Compound  Symmetry  Case  Functional  Remark  Result
CuAl2  No. 140  substitutional molybdenum on the copper site  r²SCAN  not checked against measurements  formation energy above that of the most favorable Mo site, at the Cu-rich extreme where the formation energy of a native defect falls to zero 1.14 eV; formation energy above that of the most favorable Mo site, at the Al-rich extreme where the formation energy of a native defect falls to zero 0.00 eV; ΔEf relative to the most stable Mo site (midpoint chemical potentials) 0.47 eV
RuAl  No. 221  substitutional molybdenum on the ruthenium site  GGA-PBEsol  not checked against measurements  formation energy above that of the most favorable Mo site, at the Ru-rich extreme where the formation energy of a native defect falls to zero 2.79 eV; formation energy above that of the most favorable Mo site, at the Al-rich extreme where the formation energy of a native defect falls to zero 0.52 eV; ΔEf relative to the most stable Mo site (midpoint chemical potentials) 1.66 eV
CoSi2  No. 225  substitutional molybdenum on the silicon site  RPBE  not checked against measurements  formation energy above that of the most favorable Mo site, at the Co-rich extreme where the formation energy of a native defect falls to zero 0.12 eV; formation energy above that of the most favorable Mo site, at the Si-rich extreme where the formation energy of a native defect falls to zero 0.57 eV; ΔEf relative to the most stable Mo site (midpoint chemical potentials) 0.35 eV